Simulation summary

At the r2SCAN+rVV10 level, C14H16CdI2N4O2 (C2/c) shows an electric field gradient Vzz at I of 36.6 ×10²¹ V/m², a η of the EFG at I of 0.16, a magnitude of CQ(I) of 608 MHz and a highest ν_NQR(I) of 182 MHz.